Calculated properties

Q: What does harmonic transition-state theory on rev-vdW-DF2 give for the reaction MoO2Br2* + Si* → MoO2Br* + SiBr* on Mo(111) (remark: this method missed its lab check on barriers; a reactant or product has no intact minimum)?
A: The lg(kf/s⁻¹) at 200 °C, site-normalised, unit coverages is 2.4, the lg(kf/s⁻¹) at 300 °C, site-normalised, unit coverages is 4.1 and the lg(kf/s⁻¹) at 400 °C, site-normalised, unit coverages is 5.3.

Task: estimate the harmonic transition-state theory on optB88-vdW//rev-vdW-DF2 result for *RhO(CH₂CHCHCH₂) → *Rh(CH₂CHCHCH₂) + *O over Rh(211) (remark: the same calculation in rev-vdW-DF2 missed its lab check on barriers).
Answer: log10(k1/s⁻¹), forward step, T = 200 °C 11.0, log10(k1/s⁻¹), forward step, T = 300 °C 11.5, log10(k1/s⁻¹), forward step, T = 400 °C 11.8 and log10 of the backward rate constant in site⁻¹ s⁻¹ at 300 °C and unit coverages 8.4

Q: What does harmonic transition-state theory on optB88-vdW//rev-vdW-DF2 give for cyclo[C(CHCH)CHCHCHCHCH]* + O* → cyclo[C(CHC)CHCHCHCHCH]* + OH* on Ru(10-11) (remark: the same calculation in rev-vdW-DF2 missed its lab check on barriers)?
A: The lg(kf/s⁻¹) at 200 °C, site-normalised, unit coverages is -0.2, the lg(kf/s⁻¹) at 300 °C, site-normalised, unit coverages is 2.1, the lg(kf/s⁻¹) at 400 °C, site-normalised, unit coverages is 3.7 and the log10 of the backward rate constant in site⁻¹ s⁻¹ at 300 °C and unit coverages is 4.4.